DFT results

- Ag3Te4Ti (P-43m): mBEEF computed energy gap 0.0 eV
- Ag2CdPbS2Se2 (Fmm2), +3.6% [100]/[010] shear strain: MACE-MPA-0 (machine-learned potential) total energy per atom referenced to zero strain 0.404 meV/atom, shearing stress (τ) 0.128 GPa
- AlAs4In4P (Imm2), under 1.5 GPa: PBEsol volume per atom 26 Å^3/atom
- Ba2OP2Sr2 (I4/mmm): PBEsol effective mass of electrons 0.19 mₑ